Simulation summary

According to r²SCAN, Y3Zn4Ga4 in Immm has an imaginary part of the dielectric constant due to interband transitions at 0.5 eV of 70, an imaginary part of the dielectric constant due to interband transitions at 0.75 eV of 43, an imaginary part of the dielectric constant due to interband transitions at 1 eV of 29, an imaginary part of the dielectric constant due to interband transitions at 1.25 eV of 21, an imaginary part of the dielectric constant due to interband transitions at 1.5 eV of 18 and an imaginary part of the dielectric constant due to interband transitions at 2 eV of 12. At the r²SCAN level, Ta₂VMn in #123 shows a reflectivity for light of wavelength 450 nm of 53 %, a reflectivity for light of wavelength 550 nm of 52 %, a reflectivity for light of wavelength 633 nm of 52 % and a reflectivity for light of wavelength 650 nm of 52 %. According to r²SCAN, LaMg₂AuGe in #107 has a resistivity–mean free path product along the worst axis of 93.0 ×10⁻¹⁶ Ω m². According to r²SCAN, Ca₂Pt₁₂Ge₇ in #147 has a mean Ca Bader volume of 12.8 Å³, a mean Pt Bader volume of 19.6 Å³ and a mean Ge Bader volume of 13.0 Å³. At the r²SCAN level, In3Ga7Sn2 in P2/m shows a hyperbolic bandwidth of 0.00 eV and a mean interband ε″ (800–2500 nm) of 87. At the r²SCAN level, Li₂PmErSe₄ in #10 shows a formation energy from the elements of -1.9 eV atom⁻¹. According to r²SCAN, Ca6Au5Bi in Cmmm has a CIELAB lightness L* of 82, a CIELAB a* of 0.00, a b* of 11 and a chroma in the CIE L*a*b* colour space of 11. According to r²SCAN, Ca₂Rh₃IrSn₄ in #115 has a ħω_p (intraband, unscreened) of 3.78 eV, a smallest eigenvalue of the unscreened plasma frequency tensor of 2.65 eV, a lowest plasmon energy of 13.77 eV, a localized surface plasmon resonance quality factor −ε_1/ε_2 at 633 nm of 0.58, a solar absorptivity of the opaque material of 38 % and a T_lum (film thickness 10 nm) of 36 %. According to HSE06, Li4OsH6 in R-3c has a theoretical E_g (direct) of 4.01 eV, a theoretical band gap with SOC of 3.70 eV and a theoretical lowest direct bandgap including spin-orbit interaction of 3.70 eV. According to r²SCAN, Zr5NbRu6 in Immm has a single-crystal elastic constant C11 of 305 GPa, a single-crystal elastic constant C12 of 127 GPa, a single-crystal elastic constant C13 of 169 GPa, a single-crystal elastic constant C22 of 351 GPa, a single-crystal elastic constant C23 of 126 GPa and a single-crystal elastic constant C33 of 307 GPa. At the r²SCAN level, Fe-57 Mossbauer data on Y₂FeRh₂Ir₂B₄ in #69 shows a Fe IS vs. α-Fe of -0.03 mm/s, a Mössbauer quadrupole splitting of iron of -0.67 mm/s, a V_zz at the Fe nucleus of -3.94 ×10²¹ V/m² and a Fe-site field-gradient asymmetry parameter of 0.38. According to r²SCAN, Sc₂RuGe₂ in #12 has a formation energy from the elements of -0.8 eV atom⁻¹.